Computed values

[PBEsol] Cd2Zn2S3Se [Pm] (remark: doubtful): static dielectric constant = 10.0
[PBEsol] tetragonal magnesium titanium trioxide [P4mm]: static dielectric constant = 14.7; vs measured: MgTiO3 (R-3): static permittivity = 17 (ceramic, at 5 GHz)
[PBEsol] InGaAl2O6 [Cm]: static dielectric constant = 10.4
[PBE] cubic In4CdZnO8 [F-43m] (remark: doubtful): static dielectric constant = 12.2
[PBEsol] cubic perovskite cesium trifluorozincate: static dielectric constant = 9.8
[PBEsol] HfTiO4 [I41md]: static dielectric constant = 142.0; vs measured: HfTiO4 (Pbcn): static permittivity = 33.3 (ceramic, quenched (high) form)
[PBEsol] monoclinic Ga2Al2P3As [Cm]: static dielectric constant = 11.9
[PBEsol] YScInN3 [Pmmm] (remark: doubtful): static dielectric constant = 95.2
[PBEsol] Sn2SiGe3N8 [Pm]: static dielectric constant = 12.8
[LDA] trigonal Zn3CdMg2Se6 [P31m]: static dielectric constant = 9.2
[PBE+D3(BJ)] orthorhombic BiSbO2Br2 [Imma]: static dielectric constant = 58.2
[r²SCAN] Ga4Al2P3N3 [C222]: static dielectric constant = 11.9